Calculated properties

Q: What does MACE-MPA-0 (machine-learned potential) give for the (001) surface of rock-salt ScN (space group Fm-3m) (13.6 Å film)?
A: The specific surface energy is 1.40 J/m^2.

Task: estimate the MACE-MPA-0 (machine-learned potential) result for the (110) face of Pb6S5Se (space group P2/m) (3.7 Å thin film).
Answer: specific surface energy 0.37 J/m^2

Q: What does PBE give for the (0001) face of Ni3Sn-type MoRh3 (6.6 Å thin film)?
A: The specific surface energy is 2.35 J/m^2.

Q: What does SevenNet-l3i5 (machine-learned potential) give for the (11-20) face of CN2Ti2V (space group P3m1) (5.9 Å thin film)?
A: The specific surface energy is 2.50 J/m^2.

Task: estimate the PBEsol result for the (110) face of Heusler Co2SnV (4.2 Å thin film).
Answer: specific surface energy 1.54 J/m^2

Q: What does LDA give for the (100) face of AsBeLi (space group P4/nmm) (7.5 Å thin film) (remark: doubtful: it includes the strain energy of another functional's geometry)?
A: The specific surface energy is 0.76 J/m^2.

Task: estimate the PBEsol result for the (11-20) surface of InAl4P2As3 (space group R3m) (4.0 Å film).
Answer: specific surface energy 0.64 J/m^2

Q: What does PBEsol give for the (11-20) face of AlGa3N4 (space group P3m1) (4.8 Å thin film) (remark: doubtful: it includes the strain energy of another functional's geometry)?
A: The specific surface energy is 2.04 J/m^2.

Q: What does PBEsol give for the (110) face of galena (lead sulphide) (space group Fm-3m) (4.2 Å thin film) (remark: doubtful: it includes the strain energy of another functional's geometry)?
A: The specific surface energy is 0.26 J/m^2.

Task: estimate the PET-OMAD-S (machine-learned potential) result for the (101) face of Bi2O2Se (bismuth oxyselenide) (space group I4/mmm) (3.7 Å thin film).
Answer: specific surface energy 0.43 J/m^2

Task: estimate the PET-OMAD-S+D3(BJ) (machine-learned potential) result for the (110) face of NbP (niobium phosphide) (space group I4_1md) (5.9 Å thin film).
Answer: specific surface energy 3.25 J/m^2

Task: estimate the LAK result for the (001) face of titania(B) (space group C2/m) (12.5 Å thin film) (remark: doubtful: it includes the strain energy of another functional's geometry).
Answer: specific surface energy 0.62 J/m^2
In experiments on TiO2 (rutile, P42/mnm), the mean surface energy is 2.2 J/m² (anhydrous surface).

Q: What does PBEsol give for the (100) face of Br4F2Mg3 (space group I4/mmm) (11.6 Å thin film)?
A: The specific surface energy is 0.17 J/m^2.

Task: estimate the rev-vdW-DF2 result for the (0001) face of α-quartz germanium oxide (9.6 Å thin film).
Answer: specific surface energy 1.03 J/m^2

Task: estimate the PBE+D3(BJ) result for the (100) face of Ag2BrI (space group P4/nmm) (4.3 Å thin film) (remark: doubtful: it includes the strain energy of another functional's geometry).
Answer: specific surface energy 0.27 J/m^2

Task: estimate the PET-OMat-S (machine-learned potential) result for the (101) surface of Hf2Ga (space group I4/mcm) (8.3 Å film).
Answer: specific surface energy 1.79 J/m^2